First-principles data

Formula, Space group, System, measured, Functional, Result
β-trigermanium tetranitride, P63/m, started as P63, -, GGA-PBE, volume 13.0 Å³ per atom
wurtzite ZnO, P63mc, -0.5% uniaxial strain along [11-20], unstrained ZnO (P63mc): band gap 3.2 eV (bulk), GGA-PBE, calculated smallest direct gap 0.724 eV
Cs2CuMnF6, R3m, -, -, PBE+U, volume 17.5 Å³ per atom
Cs4HfGeCl12, R-3m, -, -, GGA-PBE, electron effective mass 1.38 electron masses